DFT results

formula; symmetry; case; theory; remark; result
B20 RuGe; P213, cubic; Sn_Ru, 1 out of 16; r2SCAN+rVV10; -; "M_tot per cell 2 μB; largest on-site spin moment 0.340 μB"
trigonal Fe2Si; P-3m1, trigonal; Pd_Fe (next to 2 Fe and 6 Si), 1 out of 24; r2SCAN; doubtful: it includes the strain energy of another functional's geometry; substitutional energy -0.22 eV
tetragonal Mn3Al4; I4/mmm, tetragonal; -; r2SCAN; doubtful; largest on-site spin moment 3.505 μB
tetragonal Zr4NiGa; I422, tetragonal; Ni_Zr⁰, 24-atom host supercell; HSE06; -; density of states within about 0.4 eV of the Fermi energy 0.795 states/eV per atom
trigonal SrCoO6At; P312, trigonal; -; HSE06; -; "unit-cell edge length a 5.122 angstrom; c lattice constant 5.480 angstrom; volumetric mass density 6.036 g/cc; average nearest-neighbor distance ⟨dNN⟩ 1.982 angstrom; shortest nearest-neighbor distance 1.903 angstrom"
hexagonal K2HfF6; P-62m, hexagonal; -; PBEsol; doubtful; harmonic average of the effective mass of holes over crystal directions 7.786 m0
tetragonal TiCuSn4; P4/mcc, tetragonal; (101)-oriented surface, 6.3 Å slab; HSE06; -; density of states within about 0.2 eV of the Fermi energy 0.401 states/eV per atom
Rh3Ga; Pmmn; (100) surface, 6.6 Å film; SOGGA; -; density of states within about 0.2 eV of the Fermi energy 1.238 states/eV per atom